First-principles data

Ge$_5$AsTe$_4$ (I4/mmm) by r2SCAN+rVV10 → intraband plasma frequency 4.74 eV, rms Fermi velocity ⟨v_F²⟩^(1/2) 7.23 ×10⁵ m/s, ρλ 17.5 ×10⁻¹⁶ Ω m², minimum plasma frequency 2.26 eV, Drude plasma energy (maximum over directions) 5.58 eV, electrical resistivity times electron mean free path (ρ·λ) for transport along the best axis 12.8 ×10⁻¹⁶ Ω m²
Hf-Mn-Ga compound Hf$_4$MnGa$_3$ (Pmm2) by DFT-r2SCAN → intraband plasma frequency 2.88 eV, rms Fermi velocity ⟨v_F²⟩^(1/2) 3.14 ×10⁵ m/s, ρλ 20.4 ×10⁻¹⁶ Ω m², minimum plasma frequency 0.85 eV, Drude plasma energy (maximum over directions) 3.55 eV, electrical resistivity times electron mean free path (ρ·λ) for transport along the best axis 13.4 ×10⁻¹⁶ Ω m²
lanthanum niobium ruthenium germanide LaNbRuGe$_2$ (I$\bar{4}$m2) by DFT-r2SCAN → intraband plasma frequency 2.88 eV, rms Fermi velocity ⟨v_F²⟩^(1/2) 3.04 ×10⁵ m/s, ρλ 19.6 ×10⁻¹⁶ Ω m², minimum plasma frequency 2.75 eV, Drude plasma energy (maximum over directions) 2.95 eV, electrical resistivity times electron mean free path (ρ·λ) for transport along the best axis 19.0 ×10⁻¹⁶ Ω m²
Zr-Co-Pd-Cu compound Zr$_2$CoPdCu (P2$_1$/m) by DFT-r2SCAN → intraband plasma frequency 2.89 eV, rms Fermi velocity ⟨v_F²⟩^(1/2) 2.75 ×10⁵ m/s, ρλ 17.5 ×10⁻¹⁶ Ω m², minimum plasma frequency 2.08 eV, Drude plasma energy (maximum over directions) 3.82 eV, electrical resistivity times electron mean free path (ρ·λ) for transport along the best axis 10.7 ×10⁻¹⁶ Ω m²
Y-Mg-In compound Y$_2$Mg$_3$In (Fmmm) by DFT-r2SCAN → intraband plasma frequency 3.55 eV, rms Fermi velocity ⟨v_F²⟩^(1/2) 4.31 ×10⁵ m/s, ρλ 18.0 ×10⁻¹⁶ Ω m², minimum plasma frequency 2.62 eV, Drude plasma energy (maximum over directions) 4.66 eV, electrical resistivity times electron mean free path (ρ·λ) for transport along the best axis 11.1 ×10⁻¹⁶ Ω m²
iridium indium fluoride IrIn$_3$F (Cmmm) by r2SCAN+rVV10 → intraband plasma frequency 4.63 eV, rms Fermi velocity ⟨v_F²⟩^(1/2) 8.65 ×10⁵ m/s, ρλ 21.3 ×10⁻¹⁶ Ω m², minimum plasma frequency 4.49 eV, Drude plasma energy (maximum over directions) 4.82 eV, electrical resistivity times electron mean free path (ρ·λ) for transport along the best axis 19.9 ×10⁻¹⁶ Ω m²
Ta-Mo-Ir compound TaMoIr$_2$ (P4/mmm) by DFT-r2SCAN → intraband plasma frequency 7.41 eV, rms Fermi velocity ⟨v_F²⟩^(1/2) 6.70 ×10⁵ m/s, ρλ 6.53 ×10⁻¹⁶ Ω m², minimum plasma frequency 7.31 eV, Drude plasma energy (maximum over directions) 7.45 eV, electrical resistivity times electron mean free path (ρ·λ) for transport along the best axis 6.21 ×10⁻¹⁶ Ω m²
Mg-Ir-Zn compound Mg$_{17}$IrZn$_{11}$ (Cm) by DFT-r2SCAN → intraband plasma frequency 4.00 eV, rms Fermi velocity ⟨v_F²⟩^(1/2) 6.15 ×10⁵ m/s, ρλ 19.9 ×10⁻¹⁶ Ω m², minimum plasma frequency 3.90 eV, Drude plasma energy (maximum over directions) 4.15 eV, electrical resistivity times electron mean free path (ρ·λ) for transport along the best axis 18.3 ×10⁻¹⁶ Ω m²
calcium palladium arsenide CaPd$_4$As$_2$ (Cmmm) by DFT-r2SCAN → intraband plasma frequency 4.12 eV, rms Fermi velocity ⟨v_F²⟩^(1/2) 5.49 ×10⁵ m/s, ρλ 17.0 ×10⁻¹⁶ Ω m², minimum plasma frequency 4.02 eV, Drude plasma energy (maximum over directions) 4.18 eV, electrical resistivity times electron mean free path (ρ·λ) for transport along the best axis 15.3 ×10⁻¹⁶ Ω m²
barium magnesium platinum germanide Ba$_2$MgPt$_4$Ge$_3$ (P$\bar{4}$m2) by DFT-r2SCAN → intraband plasma frequency 4.04 eV, rms Fermi velocity ⟨v_F²⟩^(1/2) 4.68 ×10⁵ m/s, ρλ 15.6 ×10⁻¹⁶ Ω m², minimum plasma frequency 3.31 eV, Drude plasma energy (maximum over directions) 4.36 eV, electrical resistivity times electron mean free path (ρ·λ) for transport along the best axis 13.6 ×10⁻¹⁶ Ω m²
Ba2LuCu3O7 (Pmmm) by DFT-r2SCAN → intraband plasma frequency 2.20 eV, rms Fermi velocity ⟨v_F²⟩^(1/2) 3.54 ×10⁵ m/s, ρλ 38.3 ×10⁻¹⁶ Ω m², minimum plasma frequency 0.63 eV, Drude plasma energy (maximum over directions) 3.27 eV, electrical resistivity times electron mean free path (ρ·λ) for transport along the best axis 18.5 ×10⁻¹⁶ Ω m²
ordered TiSb$_{0.5}$P$_{0.5}$ (R3m) by DFT-r2SCAN → intraband plasma frequency 1.21 eV, rms Fermi velocity ⟨v_F²⟩^(1/2) 2.55 ×10⁵ m/s, ρλ 91.3 ×10⁻¹⁶ Ω m², minimum plasma frequency 1.11 eV, Drude plasma energy (maximum over directions) 1.25 eV, electrical resistivity times electron mean free path (ρ·λ) for transport along the best axis 83.4 ×10⁻¹⁶ Ω m²